Compound & Space group & Method & Result \\
\hline
WSrF$_5$ & No. 15 & r2SCAN+U & m$_h$* along b 40 m₀ \\
CoNi$_2$Se$_4$ & No. 74 & r2SCAN & calculated band gap 0.00 eV \\
double perovskite RuHoSr$_2$O$_6$ & - & r2SCAN & Sr-site V$_{zz}$ -4.26 ×10²¹ V/m²; EFG asymmetry parameter η at the Sr site 0.50; abs(C$_Q$) for Sr 31.4 MHz; highest NQR transition frequency for Sr 5.13 MHz; Ru-site V$_{zz}$ 0.48 ×10²¹ V/m²; EFG asymmetry parameter η at the Ru site 0.93 \\
Hf2(PO4)2(SeO4) & Cc & r2SCAN & effective mass of holes in the c direction 2.6 m₀; m$_h$* along b 19 m₀ \\
Nb$_4$Te$_{17}$I$_4$ & No. 15 & r2SCAN+rVV10 & Nb 4d orbital occupancy per atom 4.4; Te 5s orbital occupancy per atom 1.9; normalized first moment of the occupied Te 5s projected density of states about the VBM -10.86 eV; Te 5p orbital occupancy per atom 4.0; normalized first moment of the occupied Te 5p projected density of states about the VBM -2.62 eV; I 5p orbital occupancy per atom 5.4 \\
Gd$_2$Te$_4$SO$_{14}$ & No. 2 & HSE06 & calculated band gap 4.88 eV \\
AlZnV$_2$ & No. 123 & r2SCAN & net magnetic moment μ 0.00 μ_B/atom \\
Sn$_2$FeTa$_6$ & No. 189 & r2SCAN & ΔH$_f$ 0.01 eV/atom \\